DFT results

compound & space group & system & theory & lowest normal-mode frequency of a small supercell at 8% compression strain (center-of-mass translations omitted, negative for an unstable mode) [THz] & lowest normal-mode frequency of a small supercell at 12% compression strain (center-of-mass translations omitted, negative for an unstable mode) [THz] \\
\hline
cubic Al & Fm-3m & under uniaxial compression along [111], all other stress components relaxed & r2SCAN & 3.33 & 1.75 \\